DFT results

- yttrium aluminum nitride YAl2N3 in #36: r²SCAN, for one domain at 0 K magnitude of d_33 along [001] 8.9 pC/N
- Si3C4 in #33: r²SCAN, for one domain at 0 K magnitude of d_33 along [001] 0.1 pC/N
- HBO2 in P21: r²SCAN, for one domain at 0 K magnitude of d_33 along [001] 0.0 pC/N
- NaBa4Sc2B8O18Cl3 in #102: r²SCAN, for one domain at 0 K magnitude of d_33 along [001] 9.5 pC/N
- Zn4SiO6 in #4: r²SCAN, for one domain at 0 K magnitude of d_33 along [001] 9.8 pC/N
- Mg4Te3S in #156: r²SCAN+rVV10, for one domain at 0 K magnitude of d_33 along [001] 10.8 pC/N
- scandium aluminum nitride ScAl2N3 in #36: r²SCAN, for one domain at 0 K magnitude of d_33 along [001] 19.9 pC/N
- CsNbO2F2 in #38: r²SCAN, for one domain at 0 K magnitude of d_33 along [001] 13.2 pC/N
- scandium aluminum nitride ScAl16N17 in #36: r²SCAN, for one domain at 0 K magnitude of d_33 along [001] 6.5 pC/N
- magnesium aluminum nitride Mg3Al3N5 in #160: r²SCAN, for one domain at 0 K magnitude of d_33 along [001] 3.6 pC/N
- delta-AlO(OH) in #31: r²SCAN, for one domain at 0 K magnitude of d_33 along [001] 4.8 pC/N
- sodium beryllium oxide Na6BeO4 in #186: r²SCAN, for one domain at 0 K magnitude of d_33 along [001] 5.0 pC/N
- gamma-MnS: r²SCAN+rVV10, for one domain at 0 K magnitude of d_33 along [001] 6.6 pC/N
- sodium lithium zinc telluride NaLiZnTe2 in #156: r²SCAN, for one domain at 0 K magnitude of d_33 along [001] 7.1 pC/N
- NaNbO3 in R3c: r²SCAN, for one domain at 0 K magnitude of d_33 along [001] 15.7 pC/N
- Rb3K3BaHfNb6O21 in #146: r²SCAN, for one domain at 0 K magnitude of d_33 along [001] 11.0 pC/N